First-principles data

Q: What does PBE+D3(BJ) give for 3R-MoSe2 [R3m]?
A: The wavenumber of the lowest-lying optical phonon at the Brillouin zone centre (negative if imaginary) is 168.4 cm⁻¹.

Q: What does PET-OMat-S (machine-learned potential) give for monoclinic Mg2ScVO6 [Cc]?
A: The wavenumber of the lowest-lying optical phonon at the Brillouin zone centre (negative if imaginary) is 83.06 cm⁻¹.

Task: estimate the PBE result for trigonal MgPb2SSe2 [P-3m1].
Answer: wavenumber of the lowest-lying optical phonon at the Brillouin zone centre (negative if imaginary) 45.46 cm⁻¹

Task: estimate the MACE-MPA-0 (machine-learned potential) result for cubic Si4C3Ge [P-43m].
Answer: wavenumber of the lowest-lying optical phonon at the Brillouin zone centre (negative if imaginary) 181.1 cm⁻¹